formula & space group & case & theory & computed energy band gap [eV] & lab value \\
\hline
Ga4P3As & Pmm2 & - & GW (G0W0@PBE) & 1.9 & GaP0.75As0.25 (alloy, F-43m): band gap 2.12 eV (300 K, indirect, single-crystal epitaxial film, optical measurement) \\
TiO2 (titanium dioxide) & Fd-3m & - & GW (G0W0@PBE) & 5.4 & TiO2 (tetragonal): band gap 3.1 eV \\
MgAgN & F-43m & - & HSEsol & 0.0 & - \\
CsCaH3 (cesium calcium hydride) & Pm-3m & -1% biaxial strain in the (111) plane & r²SCAN+D4 & 3.6 & - \\
K2NiF4-type distrontium ruthenate & - & -3% biaxial strain in the (001) plane & DFT (PBEsol) & 0.0 & - \\
Pt2TaTe6 & C2/m & - & optB88-vdW & 0.0 & - \\
ZnSnS2 & R3m & +2.4% biaxial strain in the (0001) plane & GLLB-SC & 1.7 & - \\
K2AgSbBr6 & Fm-3m & - & rVV10 & 0.7 & - \\
SnGe3Si2N8 & Pm & +1.5% shear strain between [010] and [001] & LAK & 2.8 & - \\
CsCl-type CuSc & - & - & DFT (PBEsol) & 0.0 & band gap 0 eV (CsCl type, a metal, no gap) \\
NbW2MoC4 & Pmm2 & at 5 GPa & DFT (PBE) & 0.0 & - \\
H4InNF4 & I4/mcm & - & PBEsol+D3(BJ) & 4.0 & - \\
Zn2AsBr & R3m & +2.25% shear strain between [0001] and [1-100] & optB88-vdW & 0.0 & - \\
FeSi-type cobalt monosilicide & - & -3% biaxial strain in the (001) plane & HSEsol & 0.0 & - \\
ZnMg2CdTe4 & Cm & - & rSCAN & 1.9 & - \\
In2PAs & F-43m & -1.6% biaxial strain in the (001) plane & GLLB-SC & 0.7 & - \\